## BaSc₈Zr₃₁ (P6̄m2, no. 187)
r2SCAN results
volume: 24.0 Å³/atom